Computed values

[G0W0 from HSE06] stannite Cu2ZnSiTe4 (I-42m), start: HSE06: minimum direct gap minus fundamental gap (G0W0 on HSE06) = 0.02 eV